First-principles data

When monoclinic As4 La2 Y1 Zr1 [P2/m] is calculated with r2SCAN+rVV10, the unscreened intraband plasma energy is 3.56 eV, the minimum unscreened plasma energy over polarizations is 3.47 eV, the lowest-energy plasmon is 0.92 eV, the energy width of the transparent range above the plasmon is 0.08 eV, the solar absorptance α$_s$ (opaque) is 61 % and the T$_{vis}$ of a 10 nm film is 35 %.
We ran r2SCAN meta-GGA on orthorhombic Au3 Sb2 [Ibam] and found that its unscreened intraband plasma energy is 5.89 eV, its minimum unscreened plasma energy over polarizations is 4.79 eV, its lowest-energy plasmon is 10.33 eV, its −ε$_1$/ε$_2$ at 633 nm is 0.56, its solar absorptance α$_s$ (opaque) is 28 % and its T$_{vis}$ of a 10 nm film is 20 %.
When rhombohedral In1 Pd1 Ru2 Sc4 [R-3m] is calculated with r2SCAN meta-GGA, the unscreened intraband plasma energy is 3.83 eV, the minimum unscreened plasma energy over polarizations is 3.63 eV, the lowest-energy plasmon is 13.03 eV, the solar absorptance α$_s$ (opaque) is 42 %, the T$_{vis}$ of a 10 nm film is 33 % and the spectral width of the hyperbolic regime is 0.00 eV.
When Sr2Pd8P [Amm2] is calculated with r2SCAN meta-GGA, the unscreened intraband plasma energy is 3.17 eV, the minimum unscreened plasma energy over polarizations is 1.97 eV, the −ε$_1$/ε$_2$ at 633 nm is 0.18, the solar absorptance α$_s$ (opaque) is 40 %, the T$_{vis}$ of a 10 nm film is 25 % and the spectral width of the hyperbolic regime is 0.00 eV.
We ran r2SCAN meta-GGA on ScZnInSn [Pmmm] and found that its unscreened intraband plasma energy is 6.23 eV, its minimum unscreened plasma energy over polarizations is 6.17 eV, its lowest-energy plasmon is 13.17 eV, its −ε$_1$/ε$_2$ at 633 nm is 0.52, its solar absorptance α$_s$ (opaque) is 32 % and its T$_{vis}$ of a 10 nm film is 18 %.
We ran r2SCAN meta-GGA on Sc3Mg3PdGe2 [P-62m] and found that its unscreened intraband plasma energy is 2.43 eV, its minimum unscreened plasma energy over polarizations is 1.63 eV, its lowest-energy plasmon is 14.84 eV, its solar absorptance α$_s$ (opaque) is 47 %, its T$_{vis}$ of a 10 nm film is 23 % and its spectral width of the hyperbolic regime is 0.01 eV.
When orthorhombic As1 N1 Sc3 [Cmcm] is calculated with r2SCAN meta-GGA, the unscreened intraband plasma energy is 2.47 eV, the minimum unscreened plasma energy over polarizations is 1.96 eV, the lowest-energy plasmon is 16.28 eV, the solar absorptance α$_s$ (opaque) is 61 %, the T$_{vis}$ of a 10 nm film is 51 % and the spectral width of the hyperbolic regime is 0.00 eV.
We ran r2SCAN meta-GGA on tetragonal B1 Rh2 Ru1 Y1 [P4/mmm] and found that its unscreened intraband plasma energy is 4.27 eV, its minimum unscreened plasma energy over polarizations is 3.94 eV, its lowest-energy plasmon is 13.69 eV, its solar absorptance α$_s$ (opaque) is 47 %, its T$_{vis}$ of a 10 nm film is 20 % and its spectral width of the hyperbolic regime is 0.00 eV.